Calculated properties

Σ = 7 (123) CSL boundary in molybdenum with both its loose-site atom and its tight-site atom missing; r2SCAN; GB segregation energy E_seg per defect: -3.04 eV; grain-boundary energy γGB: 2.02 J m-2; grain boundary excess volume: 0.256 angstrom; specific resistance γR: 0.7224 fΩ m²
a Σ5(210) grain boundary in Co with F in hole 1; PET-OMATPES (a learned potential); GB segregation energy E_seg per defect: -1.67 eV; grain-boundary energy γGB: -0.442 J m-2; grain boundary excess volume: 0.932 angstrom
(21-30) grain boundary in Ru with C substituted at the large-volume site; PET-MAD (a learned potential); GB segregation energy E_seg per defect: 1.42 eV; grain-boundary energy γGB: 2.25 J m-2; grain boundary excess volume: 0.727 angstrom
a Σ5(310) grain boundary in Mo with C in hole 1 and C in hole 2, in a 2-fold cell; PET-MAD (a learned potential); GB segregation energy E_seg per defect: -1.77 eV; grain-boundary energy γGB: -0.164 J m-2; grain boundary excess volume: 0.564 angstrom